Mg on the Al site at the Σ11 (113)[1-10] symmetric tilt grain boundary in L1_2 Al3Sc (1 solute atom per 1.11 nm²) was studied in RPBE (remark: not checked against measurements), where its segregation energy from a substitutional site in bulk Al3Sc (negative if bound) (most stable site) equals -0.13 eV.